DFT results

Crystal & Space group & Case & Theory & Remark & Result \\
\hline
amorphous ternary oxide containing indium and zinc in a mole ratio of 1 to 5 & - & O atom (bonded to 4 Zn; 2.73 Å from the defect) at an O vacancy holding two H (charge 0; as two H on metals; the missing O was bonded to 4 Zn; nearest metals Zn at 1.9 Å, Zn at 1.9 Å, Zn at 2.3 Å, Zn at 2.4 Å and Zn at 3.1 Å) & LAK on r2SCAN geometries & such values missed their lab check; a learned potential made the glass & quadrupole coupling C_Q of ¹⁷O -2.91 MHz \\
interstitial oxygen in low-density amorphous InGaZnO$_4$ (4.75 g/cm³) & - & at a site where it rests at charge 0 as a peroxide ion, with O bonded to Zn at 1.96 Å, Ga at 2.13 Å, and O bonded to Zn at 2.02 Å, In at 2.16 Å, Fermi level at the conduction band minimum, against ½O2 & HSE06 (relaxed in HSE06) & a learned potential made the glass; not checked against measurements, and a related check on crystals missed; one site in one model; a lower form of another sort isn't counted & formation energy (charge -1) -0.21 eV \\
BN & F-43m & Be on B's site next to Mg on B's site, charge -1, spin 1/2, about Cs symmetry, nucleus: B with 4 N at 1.49 to 1.58 Å, 1.49 Å from the atom with the most spin, mean of 2 alike & HSE & in a test radical the isotropic part was over 25% off the all-electron value & principal ¹¹B hyperfine value (smallest in size) -15.4 MHz; principal ¹¹B hyperfine value (middle in size) -21.5 MHz; principal ¹¹B hyperfine value (largest in size) -23.4 MHz; core-polarization part of the isotropic ¹¹B hyperfine coupling 2.11 MHz \\
zinc-blende ZnS & F-43m, No. 216 & Cr substituting for Zn (CrZn), with the pure elements as reservoirs & rev-vdW-DF2 with HSE06 band edges & not checked against measurements & formation energy with Fermi level in mid gap 1.57 eV; most stable charge with Fermi level in mid gap 0.00 e \\